Computed values

- cubic TaC, Hᵢ×, carbon-rich, 32 atoms/cell: GGA-PBE defect formation energy 2.0 eV
- In₆PAs₅ (#21), P_In× (next to 3 As and 1 P), 24-atom supercell, elemental reference states: GGA-PBEsol (remark: doubtful: it includes the strain energy of another functional's geometry) defect formation energy 1.9 eV